First-principles data

According to DFT-r2SCAN, SrNi2P2 [#139] has a reflectivity at 450 nm of 30 %, a reflectivity at 550 nm of 39 %, a reflectivity at 633 nm of 52 % and a reflectivity at 650 nm of 55 %. At the DFT-HSE06 level, Sr4BiSe2I [#10] shows a calculated direct band gap of 0.64 eV, a calculated electronic band gap Eg with SOC included of 0.36 eV and a calculated Eg^dir (with SOC) of 0.36 eV. According to r²SCAN+rVV10, PdVTe4 [#8] has a largest sphere-integrated spin magnetic moment of 1.45 Bohr magnetons. According to r²SCAN+rVV10, C5H7FO4 [#14] has a mean Bader basin volume V_Bader of C of 6.6 Å3, a mean Bader basin volume V_Bader of H of 5.5 Å3, a mean Bader basin volume V_Bader of O of 14.8 Å3 and a mean Bader basin volume V_Bader of F of 13.8 Å3.